Computed values

intermetallic La2CuGa4Al3 in P-4m2, neutral vacancy on the Al sublattice (5-fold site), 30-atom simulation cell
functional: HISS
remark: doubtful: the average over energy may be far from the value at the Fermi level itself, and can even change the other way
density of states within about 0.4 eV of the Fermi energy: 0.230 states/eV per atom

intermetallic CaScBi2 in R-3m, substitutional Sb on the Bi site, site fraction 1/14
functional: DFT (r2SCAN)
density of states within about 0.4 eV of the Fermi energy: 0.540 states/eV per atom

magnesium lanthanum zinc silicide MgLa2Zn4Si3 in C222, substitutional Sb on the Si site (4-fold site), site fraction 1/9
functional: optB88-vdW
remark: doubtful
density of states within about 0.4 eV of the Fermi energy: 0.376 states/eV per atom

tantalum aluminum silicide Ta4AlSi in P4/mcc
functional: DFT-PBEsol
density of states within about 0.4 eV of the Fermi energy: 0.596 states/eV per atom